DFT results

Calculations on the Al-H pair (Al_Hf–Hᵢ) in ferroelectric orthorhombic HfO₂ (charge 0, C1 symmetry, local vibrational mode: the 2nd highest of 2, a bend or wag of H across its bond to O) with DFT-r2SCAN yield a mode kinetic energy fraction on the defect H of 0.94 and a modal KE fraction (O neighbour, 0.98 Å from defect H) of 0.04.